Simulation summary

With HSE, we obtain for Gd_Th in ThNF (R-3m) (remark: 4f levels left out) an acceptor ionization energy (-/0) of 0.04 eV and a (-/0) charge transition level below the CBM of 3.24 eV. With r2SCAN with HSE06 band edges, we obtain for Si_Al in AlAg2BSe4 (I-4) a (-/+) charge transition level above the VBM of 1.73 eV and a (-/+) charge transition level below the CBM of 0.63 eV. With DD-RSH-CAM, we obtain for Sc_i in WSc2O6 (P42/mnm) (remark: further charges may be stable) a (2+/3+) charge transition level above the VBM of 3.45 eV, a (2+/3+) charge transition level below the CBM of 1.42 eV, a (+/2+) charge transition level above the VBM of 4.07 eV and a (+/2+) charge transition level below the CBM of 0.80 eV. With HSE, we obtain for O_As in chalcopyrite AlGaAs2 a (-/+) charge transition level above the VBM of 1.22 eV and a (-/+) charge transition level below the CBM of 0.86 eV.